Simulation summary

Task: estimate the r²SCAN result for Al on Ga's site in wurtzite GaN (P63mc) (charge 0) (remark: such values missed their lab check, which had only other elements).
Answer: initial-state Ga 2p binding-energy shift from the perfect crystal (mean over 11 atoms 3.2 Å from the defect's centre) 0.01 eV